## Ta2HfN in P4/nmm, No. 129
r2SCAN results
formation enthalpy: -0.92 eV/atom

## ZnBeTe2 in P-4m2
r²SCANh results
formation enthalpy: -0.54 eV/atom